crystal	system	theory	remark	Fermi-level-independent charge state in the band gap of amorphous In₃GaZn₂O₈ [e]
Si on In's site near the interface of amorphous Al2O3 on amorphous In3GaZn2O8	2.3 Å into the amorphous In3GaZn2O8 from interface 1	HISS	one site in one model; shallow levels aren't counted	1